With ωB97M-V//ωB97X-D3(BJ), we obtain for the electron-impact fragmentation of GaF(NH2) gas into the positive ion GaF⁺ and the negative ion NH2⁻ (remark: not checked against measurements) a thermochemical threshold at 0 K of 11.07 eV.
Calculations on the gas-phase dissociative electron attachment e⁻ + AcOMe → CH3CO + OCH3⁻ (parent molecule: methyl acetate) with CCSD(T)//ωB97X-D3(BJ) (remark: not checked against measurements) yield a thermochemical threshold at 0 K of 2.73 eV.
Calculations on the gas-phase dissociative electron attachment e⁻ + ZrO(OH) → Zr(OH) + O⁻ with B2GP-PLYP-D3(BJ)//ωB97X-D3(BJ) (remark: not checked against measurements; spin-contaminated) yield a thermochemical threshold at 0 K of 6.47 eV.
With r2SCAN-D4//ωB97X-D3(BJ), we obtain for the gas-phase dissociative electron attachment e⁻ + InMe3(py) → InMe2(py) + CH3⁻ (py: pyridine) (remark: not checked against measurements) a thermochemical threshold at 0 K of 2.63 eV.
With PBE0-D3(BJ)//ωB97X-D3(BJ), we obtain for the gas-phase ion-pair formation e⁻ + InCl2(NEt2) → InCl2⁻ + NEt2⁺ (rearranged) + e⁻ (remark: not checked against measurements) a thermochemical threshold at 0 K of 4.17 eV.
Calculations on the gas-phase dissociative ionization e⁻ + AsCl2(SMe) → AsCl2⁺ + SMe + 2 e⁻ with ωB97M-V//ωB97X-D3(BJ) (remark: not checked against measurements) yield a thermochemical threshold at 0 K of 11.06 eV.
With B2GP-PLYP-D3(BJ)//ωB97X-D3(BJ), we obtain for the gas-phase dissociative ionization e⁻ + SiMeI3 → SiMeI2⁺ + I + 2 e⁻ (remark: not checked against measurements) a thermochemical threshold at 0 K of 9.94 eV.
Calculations on the gas-phase reaction e + VO(NH2)2 → V(NH2)2 + O⁺ + 2e with PBE0-D3(BJ)//ωB97X-D3(BJ) (remark: not checked against measurements) yield a thermochemical threshold at 0 K of 20.19 eV.
With r2SCAN-D4//ωB97X-D3(BJ), we obtain for the gas-phase dissociative electron attachment e⁻ + TeMe2 → TeMe⁻ + CH3 (remark: not checked against measurements) a thermochemical threshold at 0 K of 0.41 eV.
With CCSD(T)//ωB97X-D3(BJ), we obtain for dissociative electron capture by gaseous MoCl3Br2 to give MoCl2Br2⁻ and atomic chlorine (remark: not checked against measurements; some of this molecule's thresholds have a large triples correction) a thermochemical threshold at 0 K of -1.02 eV.
With PBE0-D3(BJ)//ωB97X-D3(BJ), we obtain for the gas-phase dissociative ionization e⁻ + iPrOH → (CH3)2COH + H⁺ + 2 e⁻ (parent molecule: isopropanol) a thermochemical threshold at 0 K of 17.38 eV.
Calculations on the gas-phase dissociative electron attachment e⁻ + IrMeF2 → IrF2⁻ + CH3 with CCSD(T)//ωB97X-D3(BJ) (remark: not checked against measurements) yield a thermochemical threshold at 0 K of -0.24 eV.
Calculations on the gas-phase dissociative electron attachment e⁻ + TeHPh → TePh + H⁻ with B2GP-PLYP-D3(BJ)//ωB97X-D3(BJ) (remark: not checked against measurements) yield a thermochemical threshold at 0 K of 2.05 eV.
With B2GP-PLYP-D3(BJ)//ωB97X-D3(BJ), we obtain for the gas-phase dissociative ionization e⁻ + IrCp(CO)(OH2) → Ir(CO)(OH2)⁺ + Cp + 2 e⁻ (remark: not checked against measurements) a thermochemical threshold at 0 K of 10.90 eV.
Calculations on the gas-phase dissociative electron attachment e⁻ + IrCp(CO)(PF3) → IrCp(PF3)⁻ + CO with PBE0-D3(BJ)//ωB97X-D3(BJ) (remark: not checked against measurements) yield a thermochemical threshold at 0 K of 1.48 eV.
Calculations on dissociative electron capture by gaseous RuCl2(CO) to give RuCl(CO)⁻ and atomic chlorine with ωB97M-V//ωB97X-D3(BJ) (remark: not checked against measurements) yield a thermochemical threshold at 0 K of 0.98 eV.
With CCSD(T)//ωB97X-D3(BJ), we obtain for dissociative electron capture by gaseous SiOI to give SiO + I⁻ (remark: not checked against measurements) a thermochemical threshold at 0 K of -2.51 eV.
Calculations on the gas-phase dissociative ionization e⁻ + SiMe2(iPr) → SiMe2⁺ + iPr + 2 e⁻ with B2GP-PLYP-D3(BJ)//ωB97X-D3(BJ) (remark: not checked against measurements) yield a thermochemical threshold at 0 K of 10.01 eV.
Calculations on the gas-phase dissociative electron attachment e⁻ + ZnMe(NC4H8) → ZnMe + NC4H8⁻ (ligand: pyrrolidino) with r2SCAN-D4//ωB97X-D3(BJ) (remark: not checked against measurements) yield a thermochemical threshold at 0 K of 2.25 eV.
Calculations on the gas-phase dissociative electron attachment e⁻ + pyrazole → C3H3N2⁻ (SMILES C1=C[N]N=C1) + H with PBE0-D3(BJ)//ωB97X-D3(BJ) (remark: not checked against measurements) yield a thermochemical threshold at 0 K of 1.77 eV.
Calculations on dissociative electron ionisation of an isolated HfFCl3 molecule into HfFCl2⁺, atomic chlorine and 2 outgoing electrons with B2GP-PLYP-D3(BJ)//ωB97X-D3(BJ) (remark: not checked against measurements) yield a thermochemical threshold at 0 K of 13.13 eV.
With B2GP-PLYP-D3(BJ)//ωB97X-D3(BJ), we obtain for dissociative electron capture by gaseous NbOF3 to give NbOF2⁻ and atomic fluorine (remark: not checked against measurements) a thermochemical threshold at 0 K of 4.68 eV.
Calculations on the gas-phase reaction e + SnH3(NH2) → SnH2(NH2) + H⁺ + 2e with PBE0-D3(BJ)//ωB97X-D3(BJ) (remark: not checked against measurements) yield a thermochemical threshold at 0 K of 16.58 eV.
With B2GP-PLYP-D3(BJ)//ωB97X-D3(BJ), we obtain for the gas-phase EI fragmentation pathway Si(GeH3)Cl3 + e⁻ → [SiCl3]⁺ + GeH3 + 2e⁻ (remark: not checked against measurements) a thermochemical threshold at 0 K of 11.02 eV.
With B2GP-PLYP-D3(BJ)//ωB97X-D3(BJ), we obtain for dissociative electron capture by gaseous SiFI to give SiF + I⁻ (remark: not checked against measurements) a thermochemical threshold at 0 K of 0.15 eV.
Calculations on dissociative electron ionisation of an isolated SiHCl3 molecule into SiHCl2⁺, atomic chlorine and 2 outgoing electrons with B2GP-PLYP-D3(BJ)//ωB97X-D3(BJ) (remark: not checked against measurements) yield a thermochemical threshold at 0 K of 12.41 eV.
With r2SCAN-D4//ωB97X-D3(BJ), we obtain for the gas-phase dissociative electron attachment e⁻ + InH(NEtMe) → In(NEtMe)⁻ + H (remark: not checked against measurements) a thermochemical threshold at 0 K of 0.92 eV.
Calculations on the gas-phase dissociative ionization e⁻ + RhCl(PF3)2 → Rh(PF3)2 + Cl⁺ + 2 e⁻ with r2SCAN-D4//ωB97X-D3(BJ) (remark: not checked against measurements) yield a thermochemical threshold at 0 K of 16.86 eV.
Calculations on dissociative electron capture by gaseous HNSi to give SiN + H⁻ (parent molecule: iminosilylene) with PBE0-D3(BJ)//ωB97X-D3(BJ) (remark: not checked against measurements) yield a thermochemical threshold at 0 K of 4.74 eV.
Calculations on e + Pt(PF3) → Pt+ + PF3- + e (ion-pair production, gas phase) with B2GP-PLYP-D3(BJ)//ωB97X-D3(BJ) (remark: not checked against measurements; includes a large, rough spin-orbit shift) yield a thermochemical threshold at 0 K of 12.35 eV.
With r2SCAN-D4//ωB97X-D3(BJ), we obtain for the gas-phase dissociative electron attachment e⁻ + SnH(NMe2) → Sn(NMe2) + H⁻ (remark: not checked against measurements) a thermochemical threshold at 0 K of 1.97 eV.
Calculations on the gas-phase dissociative ionization e⁻ + GeBr2I2 → GeBr2I⁺ + I + 2 e⁻ with ωB97M-V//ωB97X-D3(BJ) (remark: not checked against measurements) yield a thermochemical threshold at 0 K of 10.22 eV.